Computed values

Compound; Symmetry; Case; Theory; Remark; Result
orthorhombic copper germanate; -; Sb at the Ge position (Sb_{Ge}), 12.5% Sb; r2SCAN+D3(BJ); not the ground state; "net spin magnetic moment per cell 7 Bohr magnetons; maximum atom-resolved spin moment 0.705 Bohr magnetons"
Ti₂W₂N₃; No. 139; neutral native W interstitial (Wᵢ), 35-atom cell, from the pure elements; r2SCAN meta-GGA; doubtful; E_f 9.91 eV
BaAg2GeSe2S2; Fmm2; -; DFT (PBEsol); -; cell volume per atom 24.3 Å3/atom
Au₃AgSn₂; No. 63; -; r2SCAN+SOC; -; density of states within about 0.4 eV of the Fermi energy 0.363 states/eV per atom
MgFeCr₄O₈; No. 44; neutral antisite Fe on the Cr sublattice (Fe_{Cr}) (site 2 of 2), 28-atom cell; HSEsol; -; "net spin magnetic moment per cell 6 Bohr magnetons; maximum atom-resolved spin moment 4.122 Bohr magnetons"
Pb₄F₇I; No. 63; -; DFT (PBEsol); -; "calculated maximum gap around the Fermi energy 2.926 eV; calculated E_LUMO − E_HOMO 2.926 eV"
RhAl₂; No. 189; (101̄0)-oriented surface, 12.3 Å film; optB88-vdW; doubtful: it includes the strain energy of another functional's geometry; E_surf 1.74 J/m²
CsPSSe₂; No. 71; (110)-oriented surface, 11.4 Å film; DFT (PBEsol); -; E_surf 0.07 J/m²
Y₃Cu₄Zn₂; No. 12; (010)-oriented surface, 8.5 Å film; DFT (PBEsol); -; calculated energy gap 0.00 eV
In₂GaNSb₂; No. 156; (112̄0)-oriented surface, 4.1 Å film; r2SCAN meta-GGA; -; "avg. NN distance rNN 2.352 Å; slab thickness d between the centres of the outermost atoms 3.376 Å; minimum nearest-neighbour distance 2.089 Å"
Ge₁₃Si₃; No. 8; -; DFT (PBEsol); -; "calculated maximum gap around the Fermi energy 0.249 eV; calculated E_LUMO − E_HOMO 0.249 eV"
CuZrP₂; No. 129; Co at the Cu position (Co_{Cu}), 1 in 8; SevenNet-l3i5 (machine-learned potential); -; ΔE_sub -0.83 eV
ScRhPt₂; No. 123; neutral vacant Pt site (Va_{Pt}), 32-atom cell; HSE06 hybrid DFT; -; density of states within about 0.4 eV of the Fermi energy 0.593 states/eV per atom
Ti5V3Al2N6; P3m1; Bi substituting for Ti (site 2 of 5), 20% Bi; DFT-LDA; -; density of states within about 0.4 eV of the Fermi energy 0.441 states/eV per atom
TaW₂; No. 12; -; vdW-DF-cx; doubtful: it includes the strain energy of another functional's geometry; ΔEf -0.10 eV per atom
Ta₂Zn₃Al₃; No. 47; In at the Zn position (In_{Zn}) (next to 4 Al, 4 Ta and 4 Zn), 1 in 12; HSE06 hybrid DFT; -; ΔE_sub 1.07 eV
Y5Te; P4/mmm; (110) surface, 10.7 Å film; HSE06 hybrid DFT; -; density of states within about 0.2 eV of the Fermi energy 1.100 states/eV per atom
VO₂ (vanadium dioxide); No. 87; (100)-oriented surface, 10.0 Å film; DFT (PBEsol); -; "density of states within about 0.2 eV of the Fermi energy 0.405 states/eV per atom; spin polarisation in the vicinity of the Fermi level 96.11 %; maximum atom-resolved spin moment 0.997 Bohr magnetons"
Ni2AuAgSn4; C2/m; (010) surface, 8.2 Å film; r2SCAN+rVV10; -; vacuum work function 4.67 eV
PtPd₄Cu₃; No. 51; neutral vacant Pt site (Va_{Pt}), 32-atom cell, from the pure elements; r2SCAN+SOC; doubtful: it includes the strain energy of another functional's geometry; E_f 1.45 eV
V₃Au₂; No. 139; neutral vacant Au site (Va_{Au}), 25-atom cell; HSE06 hybrid DFT; -; density of states within about 0.4 eV of the Fermi energy 0.572 states/eV per atom
NaCaCrH6; F-43m; -; r2SCAN meta-GGA; -; maximum atom-resolved spin moment 2.192 Bohr magnetons
MgPt₂Ni; No. 139; -; r2SCAN meta-GGA; -; "density of states within about 0.2 eV of the Fermi energy 0.685 states/eV per atom; average vF 3.630 10⁵ m/s; spin polarisation in the vicinity of the Fermi level -61.04 %; maximum atom-resolved spin moment 1.047 Bohr magnetons"
L12 triiron aluminide; -; Pd at the Fe position (Pd_{Fe}), 16.7% Pd; r2SCAN meta-GGA; -; "density of states within about 0.4 eV of the Fermi energy 0.533 states/eV per atom; spin polarisation in the vicinity of the Fermi level -47.45 %; net spin magnetic moment per cell 12.53 Bohr magnetons; maximum atom-resolved spin moment 2.693 Bohr magnetons"